Simulation summary

We ran rVV10 on ZrPt3S8 (P-3m1) (on the lattice of Hf3ZrS8) (remark: without LO-TO splitting) and found that its highest-frequency Γ mode without LO–TO splitting is 312 cm^-1.